We ran r2SCAN on Ti$_{3}$VIn$_{2}$C$_{2}$ (P3m1) and found that its N(E$_{F}$) is 0.31 per eV per atom.

When Mn$_{2}$Ni$_{9}$Zn (P4/mmm) is calculated with r2SCAN, the N(E$_{F}$) is 0.55 per eV per atom.

When BaMnGa$_{2}$Ge (P4/mmm) is calculated with r2SCAN, the N(E$_{F}$) is 0.32 per eV per atom.

We ran r2SCAN on Sc$_{4}$AsPSe$_{2}$ (P2/m) and found that its N(E$_{F}$) is 0.42 per eV per atom.